When LaNi2Al3 (Cmcm) (r2SCAN-relaxed structure, c < b < a) is calculated with DFT-PBEsol, the vF (Fermi-surface average) is 4.03 ×10⁵ m/s. When Ca7Ni4Sn13 (P4/m) (r2SCAN-relaxed structure) is calculated with DFT-HSE06, the vF (Fermi-surface average) is 4.84 ×10⁵ m/s. When BaIr2P2 (I4/mmm) (r2SCAN structure) is calculated with r²SCAN + SOC, the vF (Fermi-surface average) is 5.31 ×10⁵ m/s. We ran r²SCAN + SOC on naldrettite (Pd2Sb) (r2SCAN-optimized geometry with lattice parameters a < c < b) and found that its vF (Fermi-surface average) is 5.46 ×10⁵ m/s. When ZrNi4Zn (F-43m) (r2SCAN-relaxed structure) is calculated with r²SCAN + SOC, the vF (Fermi-surface average) is 2.87 ×10⁵ m/s. When Ta2PdSe6 (C2/m) (r2SCAN-optimized geometry with lattice parameters b < c < a) is calculated with r²SCAN + SOC (remark: without dispersion, so weakly bound layers or chains may lie too far apart), the vF (Fermi-surface average) is 3.95 ×10⁵ m/s. When K2Au3 (Immm) (r2SCAN-relaxed structure, a < b < c) is calculated with DFT-PBEsol, the vF (Fermi-surface average) is 9.63 ×10⁵ m/s. When LaIr3B2 (P6/mmm) (r2SCAN-relaxed structure) is calculated with DFT-HSE06, the vF (Fermi-surface average) is 6.27 ×10⁵ m/s. We ran DFT-r2SCAN on Cu2HfIn (Fm-3m) (r2SCAN-relaxed structure) and found that its vF (Fermi-surface average) is 7.99 ×10⁵ m/s. We ran DFT-r2SCAN on YPdGa2 (Cmcm) (r2SCAN-optimized geometry with lattice parameters a < c < b) and found that its vF (Fermi-surface average) is 6.31 ×10⁵ m/s. When AuTe2Cl (Cmcm) (r2SCAN-optimized geometry with lattice parameters a < c < b) is calculated with r²SCAN + SOC (remark: without dispersion, so weakly bound layers or chains may lie too far apart; its Fermi surface is small, so slight doping could change this greatly), the vF (Fermi-surface average) is 4.88 ×10⁵ m/s. When Y2CH2 (P-3m1) (r2SCAN-relaxed structure) is calculated with DFT-PBEsol, the vF (Fermi-surface average) is 4.52 ×10⁵ m/s. We ran r²SCAN + SOC on YPd3S4 (Pm-3n) (r2SCAN-relaxed structure) and found that its vF (Fermi-surface average) is 3.42 ×10⁵ m/s. When Sc2Ru12P7 (P-6) (r2SCAN-relaxed structure) is calculated with LAK, the vF (Fermi-surface average) is 2.45 ×10⁵ m/s. When SrNi12B6 (R-3m) (r2SCAN-relaxed structure) is calculated with DFT-PBEsol, the vF (Fermi-surface average) is 2.96 ×10⁵ m/s. When LuB2C2 (P4/mbm) (r2SCAN-relaxed structure) is calculated with DFT-r2SCAN, the vF (Fermi-surface average) is 8.79 ×10⁵ m/s. We ran DFT-r2SCAN on BaPt5 (P6/mmm) (r2SCAN-relaxed structure) and found that its vF (Fermi-surface average) is 5.56 ×10⁵ m/s. When Y3Os (Pnma) (r²SCAN geometry, c < a < b setting) is calculated with LAK, the vF (Fermi-surface average) is 2.61 ×10⁵ m/s. We ran DFT-PBEsol on CaAl2Ge2 (P-3m1) (r2SCAN-relaxed structure) and found that its vF (Fermi-surface average) is 5.07 ×10⁵ m/s. When HfPdGa (P-62c) (r2SCAN-relaxed structure) is calculated with r²SCAN + SOC, the vF (Fermi-surface average) is 2.68 ×10⁵ m/s. When WCoB (Pnma) (r²SCAN meta-GGA geometry, axes labelled c, a, b from longest to shortest) is calculated with LAK, the vF (Fermi-surface average) is 3.01 ×10⁵ m/s. When Lu5NiPb3 (P63/mcm) (r2SCAN structure) is calculated with DFT-HSE06, the vF (Fermi-surface average) is 3.70 ×10⁵ m/s. When anyuiite (AuPb2) (r2SCAN-relaxed structure) is calculated with LAK, the vF (Fermi-surface average) is 9.99 ×10⁵ m/s. When LaCuSn (P63/mmc) (r2SCAN structure) is calculated with DFT-HSE06, the vF (Fermi-surface average) is 6.45 ×10⁵ m/s.